formula  system  method  Bader charge of the reacting In atom at the transition state [e]  Bader charge of the reacting F atom at the transition state [e]  Bader charge of the reacting Ga atom at the transition state [e]  Bader charge of the reacting Cl atom at the transition state [e]
F-covered bixbyite In$_2$O$_3$(111) with 3.4 F atoms per nm²  ligand transfer F* + GaCl3 → Cl* + GaFCl2, which hands Cl to a top In atom (originally bonded to 3 O and 3 F), 1.78 nm² cell  r2SCAN+rVV10  1.96  -0.79  1.84  -0.61